Computed values

With LDA, we obtain for Zr7TiCo4 (Imma) (far pair) a density of electronic states g(E) within roughly 0.4 eV on either side of the Fermi level of 1.187 states/eV per atom. Calculations on the point defect In_{Bi}^{×} (site 2 of 2) in In-Sn-Bi compound In12SnBi3 (P4/mmm) (periodic cell with 32 atoms) with r2SCAN (remark: doubtful) yield a density of electronic states g(E) within roughly 0.4 eV on either side of the Fermi level of 0.438 states/eV per atom. With HSE06, we obtain for the lanthanum iridium zinc boride LaIr2Zn2B (P4/mmm) a density of electronic states g(E) within roughly 0.4 eV on either side of the Fermi level of 0.231 states/eV per atom. With r2SCAN, we obtain for the point defect Ge_{Al} in Zr-Al-Pb compound Zr5AlPb2 (C2/c) (1 in every 4 substituted) a density of electronic states g(E) within roughly 0.4 eV on either side of the Fermi level of 0.845 states/eV per atom.